First-principles data

HSE06 gives NiRh2Zn in Cm a calculated band-gap energy of 0.00 eV. r2SCAN predicts that Ga3PtY3Si2 in P-62m has a number of 4d electrons per yttrium atom in filled states of 2.2, an occupied Y 4d band center relative to the Fermi level of -3.00 eV, a number of 5d electrons per platinum atom in filled states of 8.9, an occupied Pt 5d band center relative to the Fermi level of -4.29 eV, a number of 4s electrons per gallium atom in filled states of 1.1 and an occupied Ga 4s band center relative to the Fermi level of -7.36 eV.